Simulation summary

Pt12PdIn3 (space group P4/mmm, tetragonal) / LDA / DOS within ~0.4 eV of EF: 0.847 states/eV per atom
Ca3GaO (space group Pm-3m, cubic), In_Ga, substituted fraction x = 1/8 / HSE06 / DOS within ~0.4 eV of EF: 0.412 states/eV per atom